The Hf<sub>Zr</sub>-O<sub>i</sub> associate in baddeleyite (ZrO<sub>2</sub>) (charge -1, spin 1/2, about C1 symmetry, nucleus: Zr with 8 O at 2.07 to 2.33 Å, 2.11 Å from the atom with the most spin) was studied in DD-PBE0 on HSE06 geometries (remark: this charge is never the stable one; the isotropic part lacks core polarization), where its axial hyperfine parameter b of ⁹¹Zr (defined by A∥ = a + 2b) equals 0.34 MHz.